{"compound": "Ga3AlP4", "space_group": "P-43m, no. 215", "system": "arsenic substitutional on aluminum (As_Al), alloy with an ordered atomic arrangement", "method": "r2SCAN meta-GGA", "closest arsenic–phosphorus distance, charge state -1 [Å]": 2.39, "off-center distance of the As dopant, charge state -1 [Å]": 0.97}